## ScCmCl6 (C2)
r2SCAN+rVV10 results
in-plane m_h*: 5.0 m0
m_dh*: 1.8 m0
300 K effective density of valence-band states N_V: 6.3e+19 cm⁻³
splitting between the top valence band and the next same-spin band: 0.10 eV
depth of the opposite-spin valence-band top below the VBM: 0.55 eV